Calculated properties

InNiSn (space group F-43m) by r2SCAN+rVV10 → density of states within about 0.2 eV of the Fermi level 0.335 states/eV per atom, mean Fermi velocity 10.20 10⁵ m/s